First-principles data

r2SCAN+U gives CuMnCrO4 in P4_122, tetragonal an E_form of -1.81 eV atom⁻¹.
r2SCAN meta-GGA gives Sc10RuRhPd6CuHg in P4/nmm, tetragonal a K0 of 117 GPa.